Q: What does r2SCAN+rVV10 give for the (012) surface of BaNbVO6 [#26]?
A: The surface energy σ is 0.9 J m-2.

Task: estimate the r²SCAN result for the (010) surface of Bi8Zr3Ti5O28 [P1].
Answer: surface energy σ 0.8 J m-2

Q: What does r²SCAN give for the (105) surface of Na4Li3Se [#129] (remark: perhaps lowered by a distortion)?
A: The surface energy σ is 0.2 J m-2.

Task: estimate the r2SCAN+rVV10 result for the (010) surface of orpiment (As2S3) [P21/c].
Answer: surface energy σ 0.2 J m-2

Task: estimate the r²SCAN result for the (109) surface of Hg2In4Sn3 [I4/mmm].
Answer: surface energy σ 0.2 J m-2

Q: What does r²SCAN give for the (111) surface of Sc4O5F2 [#108]?
A: The surface energy σ is 0.9 J m-2.

Q: What does PBEsol give for the (311) surface of Y4ZrRh2N [#15]?
A: The surface energy σ is 1.4 J m-2.

Task: estimate the r²SCAN result for the (110) surface of lead hafnate [#87].
Answer: surface energy σ 0.3 J m-2

Task: estimate the r²SCAN result for the (100) surface of iron tetraboride [#137] (no spin) (remark: may be polar).
Answer: surface energy σ 3.0 J m-2

Q: What does r²SCAN give for the (0001) surface of magnesium telluride [#187] (remark: perhaps lowered by a distortion)?
A: The surface energy σ is 0.0 J m-2.

Task: estimate the r²SCAN result for the (311) surface of Pd2AgAu2 [#65].
Answer: surface energy σ 1.3 J m-2

Q: What does r²SCAN give for the (10-1) surface of LuBN2 [#4]?
A: The surface energy σ is 1.6 J m-2.

Task: estimate the r2SCAN+U result for the (10-14) surface of MgFe2PdO6 [#146] (remark: may be polar).
Answer: surface energy σ 1.6 J m-2

Task: estimate the r²SCAN result for the (112) surface of TaMo2Si6 [#139].
Answer: surface energy σ 2.4 J m-2

Task: estimate the r²SCAN result for the (010) surface of marcasite-type osmium diantimonide.
Answer: surface energy σ 1.3 J m-2

Q: What does r2SCAN+rVV10 give for the (11-23) surface of PbSn2PoTe2 [#156]?
A: The surface energy σ is 0.4 J m-2.

Q: What does r2SCAN+rVV10 give for the (10-11) surface of HgCd3Se8 [#148]?
A: The surface energy σ is 0.4 J m-2.

Task: estimate the r²SCAN result for the (102) surface of TlZn2AuTe4 [#121].
Answer: surface energy σ 0.2 J m-2

Task: estimate the r²SCAN result for the (101) surface of La2HfO2N2 [#55].
Answer: surface energy σ 0.8 J m-2

Q: What does r²SCAN give for the (11-20) surface of Sr3BP3 [#176]?
A: The surface energy σ is 0.4 J m-2.

Q: What does r2SCAN+rVV10 give for the (101) surface of Mg2Cd2Te3Se [C2]?
A: The surface energy σ is 0.4 J m-2.

Q: What does r2SCAN+rVV10 give for the (211) surface of Pt3Zn2Ga [Pmmm]?
A: The surface energy σ is 1.6 J m-2.

Q: What does r²SCAN give for the (111) surface of Co7ZnB4 [Pmm2]?
A: The surface energy σ is 2.1 J m-2.

Q: What does r²SCAN give for the (101) surface of GeTe2 [I41/acd] (remark: perhaps lowered by a distortion)?
A: The surface energy σ is 0.2 J m-2.

Q: What does r²SCAN give for the (001) surface of Nb5Ni2B5 [#63] (no spin)?
A: The surface energy σ is 3.1 J m-2.

Q: What does r2SCAN+rVV10 give for the (001) surface of Ca2(O2)F2 [P-1]?
A: The surface energy σ is 0.6 J m-2.

Task: estimate the r2SCAN+rVV10 result for the (102) surface of KSbS2 [C2/c].
Answer: surface energy σ 0.3 J m-2

Task: estimate the r2SCAN+rVV10 result for the (30-31) surface of BaHg2Te3 [#189].
Answer: surface energy σ 0.3 J m-2

Task: estimate the r²SCAN result for the (01-12) surface of Li3Cu2Zn4 [#164].
Answer: surface energy σ 1.0 J m-2

Task: estimate the r2SCAN+U result for the (100) surface of NaMnF3 [Pnma].
Answer: surface energy σ 0.6 J m-2

Q: What does r2SCAN+rVV10 give for the (001) surface of Rb2MgGeTe4 [#15]?
A: The surface energy σ is 0.2 J m-2.

Q: What does r²SCAN give for the (21-30) surface of MgZn2O3 [#186]?
A: The surface energy σ is 1.3 J m-2.